crystal; case; method; remark; result
ethanethiol on the bare In0.5Ga0.5As(110) surface; molecular adsorbate, areal density 0.69 nm⁻²; r2SCAN+rVV10; the alloy is an ordered stand-in; "net atoms-in-molecules (Bader) charge on the adsorbate 0.08 e; vacuum energy level shift on adsorption -0.50 eV"
amorphous In-Zn oxide (In:Zn = 1:3); "O atom (bonded to 3 In and 1 Zn; 3.19 Å from the defect) at an O vacancy (charge +2; the missing O was bonded to 2 In and 2 Zn; nearest metals In at 2.1 Å, Zn at 2.6 Å, Zn at 2.6 Å, In at 2.7 Å and Zn at 3.2 Å)"; HSE06 on r2SCAN geometries; "such values missed their lab check; a learned potential made the glass; includes a lasting rearrangement of the glass"; ¹⁷O NMR quadrupolar coupling parameter C_Q 4.00 MHz